Relaxed structures from a DFT study of C on As's site at the As core of the 90° Shockley partial in AlAs (F-43m)

They can include metastable forms and reference structures, such as a clean host or a free molecule. Learned potentials proposed many of the starting structures, and made any amorphous part.

The defect in the dipole's cell (Al288As287C, charge -1), relaxed in r2SCAN:
576
Lattice="19.6482 -19.728 0.0167 22.0094 19.728 -0.0284 0 0 16.0645" pbc="T T T"
Al 22.731 -16.021 0.011
As 15.678 -13.559 0.01
Al 18.004 -12.734 0.009
As 10.989 -10.268 0.021
As 17.978 -10.27 0.007
Al 20.302 -9.449 0.005
As 20.344 -6.986 0.005
As 27.264 -6.969 0.001
Al 22.665 -6.159 0.002
Al 8.611 -6.125 0.017
Al 29.577 -6.14 0.022
As 36.263 -3.79 0.008
As 8.516 -3.668 0.017
As 22.799 -3.695 -0.001
As 29.718 -3.665 0.017
Al 3.808 -2.864 0.01
Al 18.218 -2.868 0
As 18.591 -0.425 -0.006
Al 1.084 0.416 0.014
Al 7.926 0.403 0.038
As 35.484 2.828 0.008
As 21.201 2.877 -0.005
Al 23.531 3.713 -0.006
Al 37.796 3.705 -0.016
Al 16.69 3.759 -0.002
As 30.655 6.106 0.042
As 16.754 6.202 0.007
As 23.639 6.173 -0.001
Al 19.051 7.004 0.001
Al 25.97 6.987 0.006
Al 32.987 6.968 0.002
As 12.154 9.425 -0.01
As 19.065 9.456 0.008
As 26.001 9.452 0.001
Al 14.453 10.228 0.03
Al 21.366 10.284 -0.003
Al 28.331 10.274 0.014
As 21.319 12.744 -0.007
As 28.3 12.741 -0.005
Al 16.712 13.495 0.006
Al 23.627 13.568 -0.011
As 23.506 16.027 -0.024
Al 18.865 16.829 -0.016
As 3.425 -0.417 0.071
Al 30.662 3.617 0.1
As 14.425 12.672 0.081
Al 13.981 0.615 0.25
Al 32.002 -2.623 0.319
C 32.491 -0.658 0.7
Al 11.653 0.605 1.358
As 34.445 -0.619 1.601
As 12.261 -3.575 1.858
As 28.95 -0.48 1.9
Al 24.391 0.427 1.936
As 10.97 2.933 1.919
As 16.975 -16.845 2.011
Al 19.286 -16.015 2.017
As 19.172 -13.557 2.015
As 26.065 -13.523 1.99
Al 14.475 -12.764 2.018
Al 21.484 -12.735 2.013
As 14.476 -10.279 2.013
As 21.455 -10.275 2.01
As 28.337 -10.272 1.996
Al 30.65 -9.513 2.006
Al 9.83 -9.403 2.035
Al 16.813 -9.448 2.017
Al 23.763 -9.445 2.009
As 30.637 -7.081 2.011
As 16.859 -6.977 2.021
As 23.799 -6.988 2.006
As 9.842 -6.908 2.023
Al 19.199 -6.159 2.014
Al 26.111 -6.177 2.001
Al 12.194 -6.061 1.953
As 5.027 -3.671 2.026
As 19.339 -3.695 2.019
As 26.218 -3.719 1.994
Al 35.083 -2.995 1.998
Al 21.681 -2.858 2.005
Al 28.529 -2.922 1.985
Al 14.707 -2.815 1.986
As 22.036 -0.408 1.988
Al 17.554 0.41 2.033
Al 39.29 0.427 1.97
As 4.225 2.87 1.999
As 17.771 2.872 2.007
As 24.701 2.879 1.991
Al 34.181 3.581 1.997
Al 20.075 3.706 2.009
Al 27.071 3.677 1.996
Al 6.488 3.756 1.962
Al 13.236 3.797 1.97
As 27.145 6.149 2.009
As 34.15 6.082 1.997
As 13.295 6.233 2.005
As 20.18 6.166 2.01
Al 8.714 7.015 1.956
Al 15.603 6.993 2.015
Al 22.49 7 2.009
As 15.608 9.437 2.034
As 29.518 9.439 2.024
As 22.522 9.462 2.008
Al 17.904 10.257 2.017
Al 24.84 10.289 2.009
As 17.862 12.709 2.019
As 24.808 12.754 2.001
Al 20.15 13.55 2.003
Al 27.131 13.591 2.005
As 20.03 16.007 1.989
Al 22.315 16.85 1.983
As 21.967 19.304 1.984
Al 32.913 -6.265 2.107
Al 7.354 -2.792 2.06
As 15.277 -0.42 2.064
Al 31.342 0.209 2.076
Al 4.634 0.423 2.054
As 31.8 2.689 2.112
Al 29.496 6.948 2.054
As 32.844 -3.833 2.247
As 7.016 -0.343 2.178
As 11.796 -0.387 3.676
Al 35.596 0.374 3.781
Al 11.203 -2.759 3.928
As 38.037 -0.42 3.89
Al 27.789 0.406 3.856
Al 9.866 3.785 3.948
As 20.439 -16.852 4.023
Al 22.741 -16.024 4.027
As 15.67 -13.578 4.02
As 22.628 -13.567 4.021
Al 17.997 -12.746 4.021
Al 24.927 -12.741 4.014
As 10.992 -10.283 4.034
As 17.98 -10.281 4.019
As 24.886 -10.289 4.015
Al 20.303 -9.456 4.018
Al 27.19 -9.491 4.008
Al 13.316 -9.405 4.014
As 27.189 -7.052 4.013
As 20.351 -6.993 4.016
As 13.339 -6.912 3.994
Al 29.504 -6.327 4.022
Al 22.67 -6.159 4.011
Al 15.7 -6.122 4.026
Al 8.684 -6.009 4.035
As 29.499 -3.913 3.998
As 15.808 -3.655 4.036
As 22.807 -3.699 4.007
As 36.251 -3.746 4.021
As 8.713 -3.491 4.039
Al 3.787 -2.874 4.025
Al 18.194 -2.85 4.024
Al 25.131 -2.872 3.997
As 3.431 -0.422 4.016
As 25.464 -0.419 3.957
Al 1.108 0.42 3.996
Al 14.094 0.393 4.038
Al 20.935 0.421 4.028
As 28.227 2.835 4.02
As 35.43 2.835 3.984
As 14.326 2.866 3.964
As 21.217 2.877 4.013
As 7.564 3.014 3.997
Al 16.624 3.69 4.007
Al 23.548 3.709 4.004
Al 37.772 3.682 3.978
As 9.857 6.232 3.958
As 16.721 6.15 4.021
As 23.653 6.175 4.012
Al 32.99 6.948 4.013
Al 12.154 7.021 4.006
Al 19.025 6.974 4.016
Al 25.985 6.997 4.014
As 19.051 9.431 4.02
As 12.146 9.459 4.015
As 26.025 9.472 4.014
Al 14.456 10.229 4.042
Al 21.353 10.27 4.016
Al 28.358 10.313 4.023
As 21.311 12.73 4.01
As 28.361 12.803 4.009
Al 16.701 13.522 4.021
Al 23.617 13.558 4.006
As 23.491 16.017 3.993
Al 18.852 16.864 3.973
As 18.59 -0.408 4.081
Al 30.652 3.546 4.114
As 30.663 6.055 4.067
As 14.429 12.668 4.078
Al 31.715 -3.039 4.282
Al 8.04 0.613 4.272
As 31.257 -0.614 4.674
Al 10.364 0.602 5.382
As 28.959 -0.612 5.743
As 34.806 -0.485 5.91
Al 39.252 0.414 5.912
As 10.979 2.936 5.936
As 16.945 -16.855 6.018
Al 19.267 -16.03 6.027
As 19.161 -13.568 6.031
As 26.061 -13.525 6.037
Al 14.507 -12.731 6.028
Al 21.476 -12.746 6.03
As 14.491 -10.257 6.018
As 21.444 -10.284 6.029
As 28.337 -10.277 6.018
Al 23.752 -9.456 6.021
Al 30.646 -9.5 6.044
Al 9.831 -9.409 6.041
Al 16.826 -9.442 6.026
As 16.873 -6.978 6.02
As 23.781 -7.001 6.024
As 9.842 -6.914 6.038
Al 19.21 -6.159 6.023
Al 26.093 -6.206 6.022
Al 12.19 -6.062 6.022
As 26.179 -3.753 6.018
As 5.004 -3.704 6.025
As 19.353 -3.7 6.018
As 12.251 -3.573 6.023
Al 28.493 -3.023 5.994
Al 21.696 -2.863 6.017
Al 35.113 -2.947 6.034
Al 7.317 -2.809 6.03
As 22.073 -0.417 6.02
Al 24.404 0.431 5.988
As 4.214 2.874 6.025
As 17.748 2.869 6.021
As 24.695 2.884 6.016
Al 13.266 3.729 5.98
Al 20.065 3.695 6.016
Al 27.052 3.693 6.011
Al 34.263 3.673 6.037
Al 6.487 3.754 6.03
As 34.193 6.145 6.021
As 13.289 6.182 6.001
As 20.174 6.158 6.023
As 27.142 6.159 6.027
Al 8.715 7.006 5.98
Al 15.59 6.981 6.028
Al 22.488 6.989 6.019
As 15.601 9.43 6.049
As 29.518 9.442 6.032
As 22.518 9.452 6.022
Al 17.9 10.248 6.024
Al 24.837 10.275 6.021
As 17.861 12.7 6.018
As 24.798 12.738 6.013
Al 20.145 13.559 6.011
Al 27.12 13.567 6.012
As 20.018 16.022 5.986
Al 22.309 16.859 5.993
As 21.971 19.317 5.963
As 30.637 -7.063 6.054
Al 32.939 -6.298 6.117
Al 14.667 -2.793 6.062
As 6.741 -0.41 6.103
Al 4.465 0.412 6.063
Al 17.385 0.421 6.072
Al 29.493 6.953 6.053
As 32.902 -3.866 6.218
As 14.998 -0.346 6.185
As 31.938 2.801 6.174
Al 32.576 0.408 6.455
As 10.217 -0.405 7.683
Al 10.836 -2.785 7.936
As 25.602 -0.419 7.949
Al 28.004 0.405 7.901
Al 35.952 0.399 7.873
As 20.423 -16.855 8.039
Al 22.725 -16.026 8.043
As 15.677 -13.559 8.042
As 22.629 -13.563 8.039
Al 18.003 -12.735 8.042
Al 24.919 -12.701 8.031
As 17.979 -10.27 8.039
As 24.896 -10.251 8.032
Al 27.208 -9.454 8.026
Al 13.326 -9.43 8.031
Al 20.303 -9.449 8.037
As 13.37 -6.955 8.008
As 20.346 -6.986 8.037
As 27.23 -7 8.035
Al 22.668 -6.158 8.034
Al 8.611 -6.128 8.05
Al 15.721 -6.147 8.031
As 36.267 -3.797 8.025
As 15.859 -3.69 8.026
As 22.809 -3.694 8.03
Al 3.804 -2.864 8.04
Al 18.222 -2.867 8.03
Al 25.137 -2.862 8.022
As 18.598 -0.424 8.022
As 38.253 -0.435 7.972
Al 1.073 0.413 8.04
Al 20.922 0.422 8.005
As 35.467 2.831 8.037
As 7.627 2.878 8.011
As 21.206 2.876 8.025
As 28.257 2.852 8.005
As 14.405 3.017 8.015
Al 23.539 3.71 8.023
Al 37.79 3.704 8.015
Al 9.882 3.766 7.951
Al 16.688 3.764 8.031
As 9.853 6.21 7.983
As 16.751 6.208 8.04
As 23.643 6.17 8.031
Al 12.159 6.985 8.011
Al 19.049 7.008 8.032
Al 25.975 6.983 8.036
Al 32.993 6.963 8.035
As 12.152 9.424 8.023
As 26.003 9.448 8.033
As 19.061 9.46 8.036
Al 21.362 10.287 8.028
Al 28.335 10.263 8.044
As 21.314 12.747 8.022
As 28.301 12.734 8.027
Al 16.712 13.485 8.03
Al 23.623 13.569 8.019
As 23.5 16.029 8.005
Al 18.871 16.829 8.008
As 10.991 -10.272 8.054
Al 29.539 -6.211 8.057
As 8.515 -3.67 8.05
As 29.603 -3.745 8.054
As 3.417 -0.417 8.101
Al 7.924 0.402 8.071
Al 30.649 3.615 8.14
As 30.66 6.101 8.074
Al 14.453 10.221 8.066
As 14.423 12.665 8.117
Al 31.919 -3.022 8.285
Al 13.98 0.617 8.282
As 32.465 -0.613 8.779
Al 11.653 0.606 9.391
As 34.77 -0.618 9.771
As 12.261 -3.577 9.89
As 16.966 -16.844 10.046
Al 19.281 -16.018 10.05
As 19.17 -13.559 10.048
As 26.064 -13.525 10.022
Al 21.483 -12.737 10.046
As 14.476 -10.28 10.047
As 21.452 -10.277 10.043
As 28.337 -10.275 10.03
Al 30.651 -9.518 10.044
Al 16.814 -9.448 10.049
Al 23.76 -9.447 10.044
As 23.794 -6.99 10.042
Al 19.199 -6.159 10.046
Al 26.105 -6.182 10.042
Al 12.194 -6.062 9.985
As 19.341 -3.695 10.049
As 26.209 -3.72 10.037
Al 21.685 -2.859 10.034
Al 14.707 -2.815 10.016
As 28.886 -0.476 9.99
As 22.04 -0.409 10.013
Al 24.396 0.425 9.958
Al 39.295 0.429 10.008
As 4.222 2.869 10.03
As 10.97 2.933 9.952
As 17.772 2.873 10.037
As 24.707 2.876 10.023
Al 20.076 3.706 10.037
Al 27.078 3.673 10.037
Al 6.487 3.754 9.995
Al 13.235 3.798 10.003
As 27.148 6.144 10.042
As 34.149 6.079 10.037
As 13.294 6.234 10.039
As 20.18 6.167 10.039
Al 8.713 7.012 9.989
Al 22.49 7 10.039
As 22.52 9.463 10.038
Al 17.903 10.256 10.049
Al 24.839 10.289 10.039
As 24.806 12.754 10.031
Al 20.148 13.55 10.035
Al 27.13 13.59 10.035
As 20.027 16.009 10.02
Al 22.314 16.85 10.015
As 21.969 19.304 10.02
Al 14.476 -12.765 10.053
Al 9.831 -9.407 10.068
As 30.642 -7.084 10.052
As 16.86 -6.978 10.052
As 9.843 -6.911 10.055
As 5.024 -3.672 10.057
Al 35.137 -3.05 10.053
Al 28.52 -2.933 10.066
Al 7.351 -2.792 10.091
As 15.278 -0.42 10.093
Al 4.627 0.421 10.086
Al 17.555 0.41 10.06
Al 34.195 3.578 10.058
Al 29.5 6.938 10.094
Al 15.601 6.996 10.051
As 15.605 9.442 10.075
As 29.521 9.431 10.058
As 17.86 12.708 10.05
Al 32.931 -6.295 10.17
As 7.011 -0.343 10.21
As 31.773 2.77 10.209
As 32.879 -3.862 10.331
Al 31.12 0.391 10.577
As 11.798 -0.387 11.708
Al 27.713 0.414 11.931
Al 35.683 0.41 11.934
Al 24.928 -12.741 12.047
As 24.887 -10.289 12.048
Al 27.191 -9.489 12.042
Al 13.315 -9.406 12.048
As 20.348 -6.994 12.05
As 13.339 -6.913 12.026
Al 22.666 -6.161 12.048
As 22.797 -3.702 12.043
Al 25.119 -2.878 12.042
Al 11.204 -2.759 11.959
As 25.41 -0.422 12.006
As 38.078 -0.423 11.958
Al 1.103 0.42 12.036
As 14.327 2.865 11.996
As 21.216 2.877 12.042
As 7.564 3.014 12.029
Al 16.625 3.689 12.038
Al 23.547 3.709 12.035
Al 37.781 3.693 12.023
Al 9.865 3.787 11.981
As 9.857 6.233 11.993
As 23.653 6.175 12.042
Al 12.155 7.022 12.041
Al 19.026 6.974 12.048
Al 25.984 6.997 12.047
As 26.024 9.472 12.044
Al 21.353 10.27 12.047
As 21.31 12.731 12.042
As 28.36 12.804 12.039
Al 23.616 13.559 12.038
As 23.489 16.017 12.026
Al 18.866 16.854 12.02
As 20.438 -16.852 12.055
Al 22.74 -16.025 12.059
As 15.673 -13.571 12.056
As 22.629 -13.567 12.054
Al 18 -12.743 12.055
As 10.991 -10.284 12.069
As 17.98 -10.279 12.053
Al 20.303 -9.456 12.052
As 27.191 -7.051 12.05
Al 29.507 -6.326 12.063
Al 15.7 -6.123 12.058
Al 8.684 -6.008 12.065
As 29.503 -3.911 12.06
As 36.275 -3.773 12.082
As 15.807 -3.655 12.067
As 8.713 -3.49 12.069
Al 3.785 -2.874 12.057
Al 18.193 -2.851 12.053
As 3.428 -0.422 12.052
As 18.589 -0.408 12.108
Al 14.097 0.392 12.068
Al 20.933 0.422 12.054
As 28.224 2.834 12.071
As 35.44 2.855 12.05
As 16.722 6.149 12.053
As 30.657 6.07 12.131
Al 32.989 6.947 12.058
As 19.051 9.432 12.052
As 12.148 9.46 12.053
Al 14.457 10.232 12.091
Al 28.357 10.315 12.053
Al 16.712 13.502 12.068
Al 30.653 3.567 12.245
As 14.432 12.671 12.152
Al 8.04 0.613 12.302
Al 31.711 -3.022 12.36
As 31.22 -0.609 12.95
Al 10.365 0.602 13.412
As 28.869 -0.62 13.811
As 34.752 -0.497 13.968
Al 24.367 0.439 14.037
Al 39.258 0.413 13.983
As 10.979 2.936 13.967
Al 13.267 3.727 14.012
Al 20.065 3.694 14.047
As 13.29 6.18 14.034
Al 8.718 7.014 14.013
As 24.798 12.739 14.044
Al 20.15 13.556 14.049
Al 27.119 13.569 14.042
As 20.026 16.019 14.033
Al 22.314 16.858 14.033
As 21.974 19.316 14.012
As 16.954 -16.855 14.057
Al 19.274 -16.028 14.062
As 19.164 -13.567 14.065
As 26.064 -13.521 14.069
Al 14.499 -12.739 14.065
Al 21.478 -12.745 14.063
As 14.487 -10.262 14.052
As 21.446 -10.284 14.062
As 28.344 -10.267 14.051
Al 23.754 -9.456 14.055
Al 30.652 -9.485 14.08
Al 9.83 -9.405 14.074
Al 16.822 -9.444 14.059
As 16.869 -6.98 14.053
As 23.781 -7.002 14.058
As 30.649 -7.046 14.092
As 9.841 -6.91 14.07
Al 19.205 -6.161 14.056
Al 26.093 -6.208 14.062
Al 12.191 -6.061 14.054
As 26.171 -3.759 14.059
As 5.004 -3.702 14.056
As 19.345 -3.702 14.051
As 12.251 -3.572 14.054
Al 28.485 -3.035 14.07
Al 21.685 -2.865 14.052
Al 35.118 -2.943 14.075
Al 7.318 -2.808 14.061
Al 14.668 -2.793 14.094
As 6.743 -0.409 14.135
As 22.047 -0.417 14.057
Al 4.468 0.413 14.096
Al 17.386 0.419 14.103
As 4.216 2.877 14.057
As 17.748 2.867 14.051
As 24.686 2.888 14.051
Al 34.238 3.649 14.102
Al 27.044 3.697 14.058
Al 6.489 3.757 14.062
As 34.184 6.129 14.061
As 20.174 6.157 14.054
As 27.136 6.164 14.062
Al 15.592 6.976 14.063
Al 22.487 6.989 14.05
Al 29.483 6.973 14.101
As 15.606 9.424 14.088
As 22.518 9.452 14.053
As 29.513 9.457 14.068
Al 17.904 10.243 14.062
Al 24.836 10.276 14.051
As 17.869 12.694 14.066
Al 32.934 -6.227 14.178
As 14.999 -0.347 14.216
As 32.886 -3.783 14.33
As 31.95 2.691 14.275
Al 32.565 0.232 14.912
As 10.219 -0.404 15.713
Al 27.955 0.404 15.944
Al 35.886 0.375 15.933
As 13.369 -6.954 16.041
Al 10.837 -2.784 15.968
As 25.565 -0.417 15.987
As 38.208 -0.439 16.025
Al 20.912 0.423 16.047
As 7.627 2.879 16.043
As 28.254 2.853 16.039
As 14.405 3.015 16.047
Al 9.883 3.768 15.983
As 9.854 6.212 16.015
Al 12.16 6.986 16.043
As 20.431 -16.852 16.073
As 22.635 -13.557 16.071
Al 24.926 -12.691 16.063
As 24.91 -10.239 16.064
Al 13.324 -9.429 16.064
Al 27.223 -9.43 16.057
Al 15.72 -6.147 16.064
As 15.856 -3.69 16.059
Al 25.124 -2.863 16.057
